First-principles data

r2SCAN run on tetragonal CuAl₅ in P4/mmm, Zn replacing Al (Zn_Al) (site 1 of 3), 1 out of 20 finished: substitution energy = 0.03 eV
rMS-RPBEl run on monoclinic Tl₃SCl in C2/m, Ca replacing Tl (Ca_Tl) (next to 3 S), 1 out of 18 (remark: doubtful: it includes the strain energy of another functional's geometry) finished: substitution energy = -1.74 eV
vdW-DF3-opt1 run on GeBi4STe6 in P-3m1, Sn substituting for Bi (next to 6 Te), 1 in 12 (remark: doubtful: it includes the strain energy of another functional's geometry) finished: substitution energy = 0.12 eV
HSE06 run on Y2GeO5 in C2/c, Cu substituting for Ge, 1 in 4 (remark: doubtful: it includes the strain energy of another functional's geometry) finished: substitution energy = 7.22 eV
WC run on Mg5ZnGa2 in P63/mmc, Li substituting for Zn, 1 in 6 (remark: doubtful: it includes the strain energy of another functional's geometry) finished: substitution energy = -0.05 eV
HSE06 run on monoclinic WCl₄ in C2/m, Te replacing Cl (Te_Cl) (site 1 of 3), 1 out of 24 (remark: doubtful: it includes the strain energy of another functional's geometry) finished: substitution energy = 0.96 eV
LDA run on orthorhombic CaZn₂Al₂ in Cmme, Si replacing Al (Si_Al) (5-fold site), 1 out of 12 (remark: doubtful: it includes the strain energy of another functional's geometry) finished: substitution energy = -0.34 eV
r2SCAN run on GaBP2 in P3m1, Zn on the B site (site 2 of 2), 1-in-8 replacement finished: substitution energy = 0.11 eV